DFT results

When a surface Hf atom (bonded to 5 O and N, and to N of the adsorbate; 1.1 Å below the adsorbate-free surface's top heavy atom) beside intact adsorbed Hf(NMe2)4 on aminated m-HfO2(001) (3.8 μ-NH2 nm⁻², 3.8 μ-OH nm⁻²) (adsorbed at a surface density of 0.95 × 10¹⁴ per cm²) is calculated with HSE06 ΔSCF on r2SCAN+rVV10 geometries (remark: its lab check passed, but had no case like this; the surface is metastable, as it has a lower form; at best metastable, as a reacted form is lower; less sure, as electrons probably drifted into a level that the hole pulls down; less sure for a transition metal in a compound), the core-level Hf 4f7/2 binding-energy shift (relative to the substrate's own line) is -0.03 eV.